Computed values

- O vacancy near the interface of HfO2/SiO2 on the (110) surface of Si, 1.5 Å into the amorphous HfO2 from interface 2, the first interface of SiO2 with HfO2, total charge +1, reaction: H in the O vacancy → the vacancy + H on a nearby anion: HISS + transition-state theory with a kT/h prefactor (remark: one path at one site in one model; not checked against measurements) log10(k_forward [s⁻¹]), ZPE included, at 125 °C -18.9, log10(k_forward [s⁻¹]), ZPE included, at 400 °C -5.7, common logarithm of the zero-point-corrected back-reaction rate in s⁻¹ at 125 °C 8.9, common logarithm of the zero-point-corrected back-reaction rate in s⁻¹ at 400 °C 10.8
- •Si≡O3 defect near the interface of SiO2 on Si-strained Si0.75Ge0.25(110), 4.3 Å into the amorphous SiO2 from interface 2, total charge 0, reaction: Si-H + HCl → Si-Cl + H2: HISS + transition-state theory with a kT/h prefactor (remark: one path at one site in one model; an end point may not be fully relaxed; the reactants have a lower arrangement; not checked against measurements) log10(k_forward [s⁻¹]), ZPE included, at 125 °C -0.8, log10(k_forward [s⁻¹]), ZPE included, at 400 °C 5.0
- V_O near the amorphous-Al2O3/ZnO(11-20) interface, 5.3 Å into the amorphous Al2O3 from interface 1, total charge +2, reaction: H in the O vacancy + H on a nearby anion → the vacancy + H2: HSE06 + transition-state theory with a kT/h prefactor (remark: one path at one site in one model; the reactants have a lower arrangement; not checked against measurements) log10(k_forward [s⁻¹]), ZPE included, at 125 °C 10.8, log10(k_forward [s⁻¹]), ZPE included, at 400 °C 11.9
- O vacancy near the interface of orthorhombic HfO2(100) on amorphous SiO2, 5.0 Å into the amorphous SiO2 from interface 1, total charge 0, reaction: Si-Si + H2 → Si-H + H-Si: r2SCAN+rVV10 + transition-state theory with a kT/h prefactor (remark: one path at one site in one model; may include a change elsewhere in the stack; not checked against measurements) log10(k_forward [s⁻¹]), ZPE included, at 125 °C -13.2, log10(k_forward [s⁻¹]), ZPE included, at 400 °C -2.3, common logarithm of the zero-point-corrected back-reaction rate in s⁻¹ at 125 °C -21.7, common logarithm of the zero-point-corrected back-reaction rate in s⁻¹ at 400 °C -7.4
- N dangling bond (backed by three Al) near the interface of Al2O3 on Al0.25Ga0.75N(0001), 1.1 Å into the Al0.25Ga0.75N from interface 2, the N face, (000-1), of Al0.25Ga0.75N against Al2O3, total charge 0, reaction: N-H + H′2 → N-H′ + HH′: r2SCAN + transition-state theory with a kT/h prefactor (remark: one path at one site in one model; not checked against measurements) log10(k_forward [s⁻¹]), ZPE included, at 125 °C -10.7, log10(k_forward [s⁻¹]), ZPE included, at 400 °C -0.8, common logarithm of the zero-point-corrected back-reaction rate in s⁻¹ at 125 °C -10.7, common logarithm of the zero-point-corrected back-reaction rate in s⁻¹ at 400 °C -0.8
- Ge dangling-bond centre with two Ge and one Si neighbours near the interface of SiO2 and relaxed Si0.25Ge0.75(001), 0.5 Å into the Si0.25Ge0.75 from interface 2, total charge 0, reaction: Ge-H + HF → Ge-F + H2: r2SCAN + transition-state theory with a kT/h prefactor (remark: one path at one site in one model; not checked against measurements) log10(k_forward [s⁻¹]), ZPE included, at 125 °C -5.5, log10(k_forward [s⁻¹]), ZPE included, at 400 °C 2.3
- dangling bond of As3≡Ga• type near the In0.5Ga0.5As(110)/Al2O3 interface, 1.2 Å into the In0.5Ga0.5As from interface 1, the upper (110) face of In0.5Ga0.5As against Al2O3, total charge 0, reaction: Ga• + NH3 → Ga-NH2 + H: r2SCAN+rVV10 + transition-state theory with a kT/h prefactor (remark: one path at one site in one model; the released atom ends up bonded, not free; not checked against measurements) log10(k_forward [s⁻¹]), ZPE included, at 125 °C 2.3, log10(k_forward [s⁻¹]), ZPE included, at 400 °C 6.8
- a Ge dangling bond (backed by two Si and one Ge) near the interface of SiO2 on relaxed Si0.5Ge0.5(001), 0.5 Å into the Si0.5Ge0.5 from interface 2, total charge 0, reaction: Ge-H → bare Ge + H in a nearby bond: r2SCAN + transition-state theory with a kT/h prefactor (remark: one path at one site in one model; more than one step, with one saddle converged; the same calculation in HSE06 missed its lab check) log10(k_forward [s⁻¹]), ZPE included, at 125 °C -14.1, log10(k_forward [s⁻¹]), ZPE included, at 400 °C -2.8
- an O vacancy near the interface of SiO2 on the polar faces of GaN, 1.2 Å into the amorphous SiO2 from interface 1, the Ga face, (0001), of GaN against SiO2, total charge 0, reaction: the O vacancy + H2 → 2 H on its cations: r2SCAN + transition-state theory with a kT/h prefactor (remark: one path at one site in one model; more than one step, with one saddle converged; not checked against measurements) log10(k_forward [s⁻¹]), ZPE included, at 125 °C -8.3, log10(k_forward [s⁻¹]), ZPE included, at 400 °C 0.6, common logarithm of the zero-point-corrected back-reaction rate in s⁻¹ at 125 °C -18.6, common logarithm of the zero-point-corrected back-reaction rate in s⁻¹ at 400 °C -5.5
- C₃≡Si• defect near the nitrided SiO2/4H-SiC interface on the (0001) and (000-1) faces, 0.7 Å into the 4H-SiC from interface 1, the Si face, (0001), of 4H-SiC against nitrided SiO2, total charge 0, reaction: Si-H → H in one of that atom's back bonds: r2SCAN + transition-state theory with a kT/h prefactor (remark: one path at one site in one model; the same calculation in HSE06 missed its lab check) log10(k_forward [s⁻¹]), ZPE included, at 125 °C -28.5, log10(k_forward [s⁻¹]), ZPE included, at 400 °C -11.4
- O vacancy near the amorphous La2O3/amorphous SiO2 interface, 5.9 Å into the amorphous SiO2 from interface 1, total charge 0, reaction: Si-Si + H2O → Si-OH + H-Si: HSE06 + transition-state theory with a kT/h prefactor (remark: one path at one site in one model; not checked against measurements) log10(k_forward [s⁻¹]), ZPE included, at 125 °C -0.4, log10(k_forward [s⁻¹]), ZPE included, at 400 °C 5.3, common logarithm of the zero-point-corrected back-reaction rate in s⁻¹ at 125 °C -14.4, common logarithm of the zero-point-corrected back-reaction rate in s⁻¹ at 400 °C -3.0
- a regular As-As bond near the interface of Al2O3 on As-terminated GaAs(001), 1.5 Å into the GaAs from interface 2, the lower As-terminated (001) face of GaAs against Al2O3, total charge 0, reaction: As-As + H2O → As-OH + H-As: r2SCAN+rVV10 + transition-state theory with a kT/h prefactor (remark: one path at one site in one model; may include a change elsewhere in the stack; more than one step, with one saddle converged; not checked against measurements) log10(k_forward [s⁻¹]), ZPE included, at 125 °C -18.4, log10(k_forward [s⁻¹]), ZPE included, at 400 °C -5.4, common logarithm of the zero-point-corrected back-reaction rate in s⁻¹ at 125 °C -5.0, common logarithm of the zero-point-corrected back-reaction rate in s⁻¹ at 400 °C 2.5